First-principles data

* MgHgZn2Se4 (I-42m): DFT-PBEsol lowest optical phonon at the zone centre (negative if imaginary) 41.33 cm⁻¹
* Ge5Si3 (P-43m): DFT-PBEsol lowest optical phonon at the zone centre (negative if imaginary) 82.09 cm⁻¹
* In$_{2}$AlP$_{2}$Sb (P3m1), constrained to the In$_{2}$GaP$_{2}$Sb lattice: hybrid DFT (HSE06) lowest optical phonon at the zone centre (negative if imaginary) 42.80 cm⁻¹
* GaB4As3PSb (P1), -0.8% uniaxial strain along [100]: DFT-PBEsol lowest optical phonon at the zone centre (negative if imaginary) 143.1 cm⁻¹, mean electronic relative permittivity 11.47, long-wavelength refractive index (mean over directions) 3.386
* CuGa$_{3}$As$_{2}$Te$_{2}$ (P$\bar{4}$m2), biaxially strained by +0.5% in the (110) plane: PET-OMat-S+D3(BJ) (machine-learned potential) lowest optical phonon at the zone centre (negative if imaginary) 48.65 cm⁻¹
* L12 MnPt$_{3}$ (Pm$\bar{3}$m), biaxially strained by +2% in the (111) plane: MACE-MPA-0 (machine-learned potential) lowest optical phonon at the zone centre (negative if imaginary) 102.0 cm⁻¹
* ordered MgS$_{0.5}$Se$_{0.5}$ (R$\bar{3}$m), biaxially strained by +0.5% in the (0001) plane: PET-OMAD-S+D3(BJ) (machine-learned potential) lowest optical phonon at the zone centre (negative if imaginary) 142.0 cm⁻¹, mean lattice thermal conductivity at 300 K 7.374 W/(m K), lattice thermal conductivity across the c axis at 300 K 7.018 W/(m K), lattice thermal conductivity along the c axis at 300 K 8.087 W/(m K), mean lattice thermal conductivity at 300 K with a single isotope of each element 7.631 W/(m K)
* Sb$_{3}$InSe$_{2}$S$_{2}$Te$_{2}$ (Cm): r²SCAN+D3(BJ) lowest optical phonon at the zone centre (negative if imaginary) 37.71 cm⁻¹
* Ca$_{3}$SeC$_{3}$ (P$\bar{6}$m2), -2.25% uniaxial strain parallel to [0001]: WC lowest optical phonon at the zone centre (negative if imaginary) 75.34 cm⁻¹
* NbMoRu intermetallic (P4/nmm): hybrid DFT (HSE06) lowest optical phonon at the zone centre (negative if imaginary) 73.69 cm⁻¹
* AuCuInGaTe$_{4}$ (I$\bar{4}$): DFT (r2SCAN) lowest optical phonon at the zone centre (negative if imaginary) 31.57 cm⁻¹
* yttrium aluminum nitride (Y$_{3}$AlN) (Pm$\bar{3}$m): hybrid DFT (HSE06) lowest optical phonon at the zone centre (negative if imaginary) 146.7 cm⁻¹